First-principles data

According to vdW-DF-C09, ilmenite TiFeO₃ (R3̄) ((0001) biaxial strain, ε∥ = +3%, ε⊥ = 0) has a total magnetic moment per atom of 0.80 Bohr magnetons per atom. According to PBE, In₄N₃Cl₃ (Cm) has a volume per atom of 22.3 Å³ per atom. According to PBE, Pb2TiSnO6 (I4mm) (at 3 GPa) (remark: doubtful: the cell's symmetry or starting geometry may have kept it from a lower structure) has an a-axis lattice constant of 5.538 Å, a unit-cell edge length c of 9.037 Å, a mass density of 8.111 g/cm³, an average nearest-neighbor distance of 2.042 Å, a smallest first-neighbour distance of oxygen of 1.763 Å and a first-shell O bond distance (max.) of 2.050 Å. According to PBEsol, Mg₅ZnO₆ (Cmmm) (under 7.5 GPa) has a static dielectric constant κ of 10.2.